rev-vdW-DF2 predicts that TaCl5 on the bare tantalum (110) surface (coverage 0.81 × 10¹⁴ cm⁻², molecular state) (remark: at best metastable, as a reacted form is lower in r2SCAN+rVV10) has a shortest adsorbate Ta–surface Ta bond length of 2.70 Å.